freestanding ZrO2 membrane with (100) faces and 6 cation layers, derived from the polar oIII polymorph (Pca2_1), polar axis: c, supercell: 1×2 (51 Å²), surfaces: bare, defects per supercell: 2 Gd_Zr + 1 V_O, dopant position: outermost cation layer; LDA on r2SCAN+rVV10 geometries (remark: the same calculation in r2SCAN+rVV10 missed its lab check; the doped film is only metastable; the doped film is only metastable with the dopants in the middle); segregation energy (mid-film reference, negative values favorable) -0.511 eV per Gd
freestanding Hf0.5Zr0.5O2 membrane with (001) faces and 6 cation layers, derived from the polar oIII polymorph (Pca2_1), polar axis c, Hf and Zr in alternate planes, 1×2 cell, with 2 × (OH⁻ added on the positive face and H⁺ added on the negative face), doped with 2 Gd for Hf and 1 O vacancy per 53 Å² cell, dopants in the outermost cation layer at the polarization's negative face; LDA on r2SCAN+rVV10 geometries (remark: the same calculation in r2SCAN+rVV10 missed its lab check; the doped film is only metastable with the dopants in the middle); segregation energy (mid-film reference, negative values favorable) -0.568 eV per Gd
a free-standing (100) film of 6 cation layers cut from polar orthorhombic (Pca21) HfO2, polar axis c, 1×2 cell, bare, doped with 2 Gd for Hf and 1 O vacancy per 51 Å² cell, dopants in the second cation layer; LDA on r2SCAN+rVV10 geometries (remark: the same calculation in r2SCAN+rVV10 missed its lab check; the doped film is only metastable with the dopants in the middle); segregation energy (mid-film reference, negative values favorable) -0.246 eV per Gd